Crystal; Space group; Method; Result
lacunar spinel GaTi4S8; -; HSE06; "m*_DOS (electrons) 1.2 mₑ; effective density of states for electrons at T = 300 K 3.4e+19 cm^-3; effective hole mass 2.1 mₑ; hole DOS mass m_dh 2.0 mₑ; valence-band effective DOS at 300 K 7e+19 cm^-3"
C12H8CuN2O4; Cc; r²SCAN+rVV10; "m*_DOS (electrons) 14 mₑ; effective density of states for electrons at T = 300 K 1.3e+21 cm^-3; energy separation to the next conduction band of the same spin 0.62 eV; hole DOS mass m_dh 13 mₑ; valence-band effective DOS at 300 K 1.2e+21 cm^-3; ΔE to next VB (same spin) 0.24 eV"
HfZrO4; I4_1md; r2SCAN; "m*_DOS (electrons) 3.2 mₑ; effective density of states for electrons at T = 300 K 1.4e+20 cm^-3; energy separation between the two lowest conduction bands 0.00 eV; effective hole mass 2.0 mₑ; hole DOS mass m_dh 2.0 mₑ; valence-band effective DOS at 300 K 7.1e+19 cm^-3"
Na2MgPuS4; P2/m; r2SCAN; "m*_DOS (electrons) 11 mₑ; effective density of states for electrons at T = 300 K 9.2e+20 cm^-3; energy separation to the next conduction band of the same spin 0.00 eV; effective hole mass 3.8 mₑ; hole DOS mass m_dh 4.1 mₑ; valence-band effective DOS at 300 K 2.1e+20 cm^-3"
Nb3Cl7; Cmce; r2SCAN; "m*_DOS (electrons) 16 mₑ; effective density of states for electrons at T = 300 K 1.6e+21 cm^-3; energy separation between the two lowest conduction bands 0.00 eV; effective hole mass 15 mₑ; hole DOS mass m_dh 13 mₑ; valence-band effective DOS at 300 K 1.2e+21 cm^-3"
In2SnI2Br2; C2/m; r²SCAN+rVV10; "m*_DOS (electrons) 0.97 mₑ; effective density of states for electrons at T = 300 K 2.4e+19 cm^-3; energy separation between the two lowest conduction bands 1.11 eV; effective hole mass 0.60 mₑ; hole DOS mass m_dh 1.4 mₑ; valence-band effective DOS at 300 K 4.1e+19 cm^-3"
PrGdH2Br4; P-6m2; r²SCAN+rVV10; "m*_DOS (electrons) 33 mₑ; effective density of states for electrons at T = 300 K 4.8e+21 cm^-3; energy separation to the next conduction band of the same spin 0.00 eV; effective hole mass 2.4 mₑ; hole DOS mass m_dh 2.4 mₑ; valence-band effective DOS at 300 K 9.1e+19 cm^-3"
K2ScCrSe4; P2/m; r²SCAN+rVV10; "m*_DOS (electrons) 1.7 mₑ; effective density of states for electrons at T = 300 K 5.6e+19 cm^-3; energy separation to the next conduction band of the same spin 0.26 eV; effective hole mass 0.71 mₑ; hole DOS mass m_dh 1.1 mₑ; valence-band effective DOS at 300 K 3e+19 cm^-3"
CsMoF6; Immm; r²SCAN+U; "m*_DOS (electrons) 17 mₑ; effective density of states for electrons at T = 300 K 1.8e+21 cm^-3; energy separation to the next conduction band of the same spin 0.00 eV; separation between E_c↑ and E_c↓ 0.53 eV; hole DOS mass m_dh 21 mₑ; valence-band effective DOS at 300 K 2.5e+21 cm^-3"
TlVO2F2; P2_1/m; r2SCAN; "m*_DOS (electrons) 7.7 mₑ; effective density of states for electrons at T = 300 K 5.4e+20 cm^-3; energy separation between the two lowest conduction bands 0.02 eV; effective hole mass 1.6 mₑ; hole DOS mass m_dh 3.8 mₑ; valence-band effective DOS at 300 K 1.8e+20 cm^-3"
Y3Mg2VS8; R-3m; r2SCAN; "m*_DOS (electrons) 2.5 mₑ; effective density of states for electrons at T = 300 K 1e+20 cm^-3; energy separation to the next conduction band of the same spin 1.00 eV; effective hole mass 7.7 mₑ; hole DOS mass m_dh 6.7 mₑ; valence-band effective DOS at 300 K 4.3e+20 cm^-3"
SrCrF4; C2/c; r²SCAN+U; "m*_DOS (electrons) 9.9 mₑ; effective density of states for electrons at T = 300 K 7.8e+20 cm^-3; energy separation to the next conduction band of the same spin 0.00 eV; separation between E_c↑ and E_c↓ 0.27 eV; effective hole mass 16 mₑ; hole DOS mass m_dh 9.0 mₑ"